{"formula": "Ca2Au2Ge", "sg": "C2/c", "xc": "r2SCAN", "bare plasma frequency ωpl [eV]": 2.52, "vF,rms [×10⁵ m/s]": 4.51, "ρ0λ product [×10⁻¹⁶ Ω m²]": 38.5, "min. plasma freq. [eV]": 2.16, "maximum plasma energy ħω_p [eV]": 3.09, "ρλ product along the best axis [×10⁻¹⁶ Ω m²]": 30.6}
{"formula": "Ti3RuRh2", "sg": "P4/mmm", "xc": "r2SCAN", "density of states at the Fermi level [per eV per atom]": 0.92}
{"formula": "SrHo2O4", "sg": "Pnma", "xc": "r2SCAN", "C44 [GPa]": 76.4, "C55 [GPa]": 64.8, "C66 [GPa]": 63.4}
{"formula": "Cu6InAl6", "sg": "Immm", "xc": "r2SCAN", "400–700 nm absorption cross section per volume of a sphere in water in the small-particle limit [μm²/μm³]": 9.4, "700–1350 nm absorption cross section per volume of a sphere in water in the small-particle limit [μm²/μm³]": 2.8}
{"formula": "Hf3Ti2Cu3", "sg": "Immm", "xc": "r2SCAN", "main component Vzz of the EFG tensor at Ti [×10²¹ V/m²]": -2.05, "asymmetry parameter η of the Ti EFG tensor": 0.55, "magnitude of the Ti quadrupole coupling constant [MHz]": 12.2, "highest pure quadrupole resonance frequency of titanium [MHz]": 2.54}
{"formula": "MgHfPt2Al2", "sg": "P-3m1", "xc": "r2SCAN", "DOS at the Fermi level (SOC included) [per eV per atom]": 0.39, "spin-orbit-corrected cohesive energy E_coh [eV per atom]": 5.13}
{"formula": "AgScTe2", "sg": "P-4m2", "xc": "r2SCAN+rVV10", "energy separation ΔE to the next valence band [eV]": 0.00}
{"formula": "YNbNi", "sg": "Pmmn", "xc": "r2SCAN", "first-neighbor distance r(Nb–Ni) [Å]": 2.55, "first-neighbor distance r(Y–Ni) [Å]": 2.83}
{"formula": "CsLiUSe3", "sg": "Cmcm", "xc": "r2SCAN+rVV10", "electron effective mass along the c axis [m0]": 3.4, "electron effective mass along [100] [m0]": 9.9}
{"formula": "Ba2InGaO5", "sg": "Cmc21", "xc": "r2SCAN", "V/N [Å³/atom]": 15.9}
{"formula": "Sc2HfNb3N6", "sg": "C2/m", "xc": "r2SCAN", "real relative permittivity (n² − k²) at 633 nm": -12, "imaginary part of the dielectric function at 633 nm": 22}
{"formula": "Ti2WPd", "sg": "P4/mmm", "xc": "r2SCAN", "density of states at the Fermi level [per eV per atom]": 0.61}
{"formula": "Nb3Zn2N", "sg": "P4132", "xc": "r2SCAN", "lightness in the CIE L*a*b* color space": 79, "redness (a*)": 2, "b*": 3, "C*ab": 4}
{"formula": "CaIr2", "sg": "P63/mmc", "xc": "HSE06", "computed Eg [eV]": 0.00, "observed": "CaIr2 (C15, Fd-3m): band gap = 0 eV (a metal, no gap)"}
{"formula": "Sr2Zn4GaSn3", "sg": "P-4m2", "xc": "r2SCAN", "main component Vzz of the EFG tensor at Sr [×10²¹ V/m²]": 2.01, "asymmetry parameter η of the Sr EFG tensor": 0.32, "magnitude of the Sr quadrupole coupling constant [MHz]": 14.8, "highest pure quadrupole resonance frequency of strontium [MHz]": 2.45, "main component Vzz of the EFG tensor at Ga [×10²¹ V/m²]": -8.47, "asymmetry parameter η of the Ga EFG tensor": 0.00}
{"formula": "K3Sr(PO4)2", "sg": "C2/m", "xc": "r2SCAN shifted to the HSE06 gap", "refractive index n at 32° from [100] (λ = 589 nm)": 0.94, "b-axis refractive index at 589 nm": 1.58, "n at 589 nm along the indicatrix axis 26° from the crystallographic c axis": 1.62}
{"formula": "Hf3Ti3GaSb2", "sg": "P-62m", "xc": "r2SCAN", "unscreened Drude plasma energy [eV]": 1.70, "smallest principal value of unscreened ħω_p [eV]": 1.24, "first (lowest) plasmon energy [eV]": 17.73, "solar absorptivity of the opaque material [%]": 46, "visible light transmittance of a 10 nm film [%]": 31, "spectral extent of optical hyperbolicity [eV]": 0.00}
{"formula": "Dy3CoGaS7", "sg": "P63", "xc": "r2SCAN", "heat of formation [eV per atom]": -1.75}
{"formula": "Ca2Au4Ga3Sb", "sg": "P-4m2", "xc": "r2SCAN", "ρλ along the worst axis [×10⁻¹⁶ Ω m²]": 23.4}
{"formula": "NiZnAl4", "sg": "I41/amd", "xc": "r2SCAN", "main component Vzz of the EFG tensor at Ni [×10²¹ V/m²]": -0.36, "asymmetry parameter η of the Ni EFG tensor": 0.00, "magnitude of the Ni quadrupole coupling constant [MHz]": 1.43, "highest pure quadrupole resonance frequency of nickel [MHz]": 0.713, "main component Vzz of the EFG tensor at Zn [×10²¹ V/m²]": 1.18, "asymmetry parameter η of the Zn EFG tensor": 0.00}
{"formula": "Pd2Pt5Ga", "sg": "Pbam", "xc": "r2SCAN", "computed Eg [eV]": 0.00}
{"formula": "AlB2-type CaSi2", "sg": "P6/mmm", "xc": "r2SCAN", "lightness in the CIE L*a*b* color space": 79, "redness (a*)": 5, "b*": 35, "C*ab": 36}
{"formula": "V9O21(PO4)", "sg": "I-4", "xc": "r2SCAN + SOC", "valence-band spin-splitting energy [meV]": 1, "conduction-band spin splitting [meV]": 0.00}
{"formula": "La10Bi3Te3", "sg": "P-62m", "xc": "r2SCAN+rVV10", "V/N [Å³/atom]": 33.0}
{"formula": "La4Rh7As6", "sg": "Im-3m", "xc": "r2SCAN", "main component Vzz of the EFG tensor at La [×10²¹ V/m²]": 15.9, "asymmetry parameter η of the La EFG tensor": 0.00, "magnitude of the La quadrupole coupling constant [MHz]": 79.1, "highest pure quadrupole resonance frequency of lanthanum [MHz]": 16.9, "main component Vzz of the EFG tensor at As [×10²¹ V/m²]": 8.14, "asymmetry parameter η of the As EFG tensor": 0.00}
{"formula": "NpAmO3", "sg": "Pnma", "xc": "r2SCAN+U", "average Np Bader charge [e]": 2.37, "average Am Bader charge [e]": 1.66, "average O Bader charge [e]": -1.34}
{"formula": "K5Tl3O", "sg": "Cmcm", "xc": "r2SCAN", "computed Eg [eV]": 0.20}
{"formula": "Hg2ZnBr6", "sg": "C2/c", "xc": "r2SCAN+rVV10", "E above hull [meV/atom]": 34, "cohesive energy [eV per atom]": 2.00, "density [g/cm^3]": 5.64, "formation energy with SOC [eV per atom]": -0.661}
{"formula": "C2H7AgN6O", "sg": "P21/c", "xc": "r2SCAN+rVV10", "first-neighbor distance r(O–H) [Å]": 0.97, "first-neighbor distance r(N–H) [Å]": 1.02, "first-neighbor distance r(C–H) [Å]": 1.09, "NN N–N separation [Å]": 1.29, "first-neighbor distance r(C–N) [Å]": 1.34, "first-neighbor distance r(Ag–N) [Å]": 2.11}
{"formula": "RbLiPbO2", "sg": "C2/m", "xc": "r2SCAN+rVV10", "number of electrons in occupied 2p states per O atom": 5.2, "occupied O 2p band centre relative to the VBM [eV]": -1.43}
{"formula": "CaNi3As2", "sg": "C2/m", "xc": "r2SCAN", "average Ca Bader charge [e]": 1.38, "average Ni Bader charge [e]": -0.02, "average As Bader charge [e]": -0.66}
{"formula": "Cs2NpV3F12", "sg": "R-3m", "xc": "r2SCAN+U", "abs(m_spin) on Np (SOC) [μB]": 3.35, "abs(m_spin) on V (SOC) [μB]": 2.03, "net spin moment μS from a spin-orbit calculation [μB per formula unit]": 11.88}